BaPbHfZrO6 [Pmmm], (001)-plane biaxial strain: +3%, cell clamped out of plane | DFT-PBEsol | mean nearest-neighbor separation 2.276 angstrom | d_min(Pb–first shell) 2.935 angstrom | distance from lead to the furthest atom in its first coordination sphere 3.023 angstrom
SrMn2BiO6 [I4mm], -3.6% uniaxial strain along [100] | DFT-PBEsol | density of states within about 0.2 eV of the Fermi energy 0.135 states/eV per atom | spin polarization near the Fermi level 75.95 % | largest local magnetic moment (spin contribution) 2.771 Bohr magnetons | strain energy E_s 11.66 meV per atom | uniaxial stress (+ tensile, − compressive) -9.289 GPa
thiospinel FeCr2S4 | DFT-PBE (remark: not the ground state) | magnetic moment per atom 1.40 μB per atom; vs experiment: saturation moment per atom 0.214 μB (spinel)
rock-salt VC [Fm-3m] | PET-OMat-S (machine-learned potential) | compression modulus 274 GPa
Sc2CoFeO6 [R3] | rev-vdW-DF2+U | largest local magnetic moment (spin contribution) 4.230 Bohr magnetons
ZnSnO2 [P-6m2] | rev-vdW-DF2 | volume per atom 17.4 Å3/atom
SiC [P3m1] | PET-MAD-S 1.6 (machine-learned potential) | compression modulus 199 GPa; vs experiment: SiC (phase not stated): bulk modulus 214 GPa (polycrystal, ultrasonic)
ferroelectric LiNbO3 [R3c] | GW (G₀W₀@PBE) | computed electronic band gap 5.01 eV; vs experiment: optical gap 3.78 eV (ferroelectric, direct, optical absorption)